Computed values

Compound; Symmetry; Method; Refractive-index anisotropy Δn at 589 nm (when below the direct energy gap); Real part of the refractive index at 589 nm (provided the direct gap exceeds the photon energy)
double perovskite barium manganese tungstate; -; r2SCAN+U with independent particles and r2SCAN+U's gap, at 589 nm; 0.001; 2.32
Ca2Sn3O8; C2/m, #12; r2SCAN with independent particles and HSE06's gap, at 589 nm; 0.045; 1.84
Ga8O5(BO4)(BO3)3; Cm, #8; r2SCAN with independent particles and HSE06's gap, at 589 nm; 0.043; 1.70
BiO2 (bismuth dioxide); C2/c, #15; r2SCAN with independent particles and HSE06's gap, at 589 nm; 0.244; 2.56
Ga7AlO12; P-1; r2SCAN with independent particles and HSE06's gap, at 589 nm; 0.020; 1.87
K5AsS4Br2; Amm2, #38; r2SCAN with independent particles and HSE06's gap, at 589 nm; 0.005; 1.82
SrY2O4; Pnma; r2SCAN with independent particles and HSE06's gap, at 589 nm; 0.037; 1.93
Zn3In2O6; P1, #1; r2SCAN with independent particles and HSE06's gap, at 589 nm; 0.036; 2.06